Calculations on In_{Al}^{0} (site 3 of 3) in Al3InAs4 in R3m (32-atom supercell, referenced to the pure elements) with DFT-LDA (remark: doubtful: it includes the strain energy of another functional's geometry) yield a defect formation enthalpy ΔH_f of 0.33 eV. With DFT (PBE), we obtain for Ti2HfBa3O9 in P-3m1 (remark: doubtful) a directional harmonic mean hole mass ⟨1/m_h*⟩⁻¹ of 1.196 m_0. With revPBE, we obtain for Ni_{Fe} in CoFe2Mn in P2/m (25% Ni-doped) a DOS near E_F (about ±0.4 eV) of 1.175 states/eV per atom, a spin polarisation in the vicinity of the Fermi level of -7.74 %, a cell spin magnetic moment of 16.91 μB and a largest on-site spin moment of 2.653 μB. Calculations on Zn2CuAg in P4/mmm with PBE+D3 yield a DOS near E_F (about ±0.2 eV) of 0.254 states/eV per atom and a mean Fermi velocity ⟨v_F⟩ of 12.04 10⁵ m/s.